harmonic transition-state theory on optB88-vdW//rev-vdW-DF2 gives the reaction Ru(CH2CHCH2)(cod)* → Ru(CH2CHCH2)* + cod* on Ru(0001) (cod: 1,5-cyclooctadiene) (remark: the same calculation in rev-vdW-DF2 missed its lab check on barriers; only an estimate, as no saddle converged) a log10 of the rate constant of the forward reaction in s⁻¹ at 200 °C of 0.4, a log10 of the rate constant of the forward reaction in s⁻¹ at 300 °C of 3.1, a log10 of the rate constant of the forward reaction in s⁻¹ at 400 °C of 4.9 and a log₁₀(k_−1/s⁻¹), reverse step, per site with θ = 1 for each reacting adsorbate, T = 300 °C of 0.3.
harmonic transition-state theory on rev-vdW-DF2 gives the elementary step MoO2Cl2* + Zn* ⟶ MoO2Cl* + ZnCl* on Zn-precovered Mo(110) at 14.3 Zn per nm² (1.12 nm² cell) (remark: this method missed its lab check on clean surfaces' barriers; the barrier may be too low, as DFT didn't follow the whole path; DFT didn't follow the whole path; may be too fast, as any rise to the separated fragments isn't counted) a 200 °C forward rate constant per site at unit coverages, log10(k/s⁻¹) of 11.3, a 300 °C forward rate constant per site at unit coverages, log10(k/s⁻¹) of 11.5 and a 400 °C forward rate constant per site at unit coverages, log10(k/s⁻¹) of 11.6.
harmonic transition-state theory on rev-vdW-DF2 predicts that the bond scission of adsorbed CHCHCHCHCH that gives CHCHCHCHC* and H* on iridium (111) (remark: this method missed its lab check on barriers) has a log10 of the rate constant of the forward reaction in s⁻¹ at 200 °C of 10.5, a log10 of the rate constant of the forward reaction in s⁻¹ at 300 °C of 11.0, a log10 of the rate constant of the forward reaction in s⁻¹ at 400 °C of 11.3 and a log₁₀(k_−1/s⁻¹), reverse step, per site with θ = 1 for each reacting adsorbate, T = 300 °C of 7.7.
harmonic transition-state theory on RPBE//rev-vdW-DF2 gives the elementary step CH3C(CH)CH2* → CH3C(CH)CH* + H* on the N-terminated (10-11) surface of ε-phase TaN a log10 of the rate constant of the forward reaction in s⁻¹ at 200 °C of 8.7, a log10 of the rate constant of the forward reaction in s⁻¹ at 300 °C of 9.5, a log10 of the rate constant of the forward reaction in s⁻¹ at 400 °C of 10.1 and a log₁₀(k_−1/s⁻¹), reverse step, per site with θ = 1 for each reacting adsorbate, T = 300 °C of 2.4.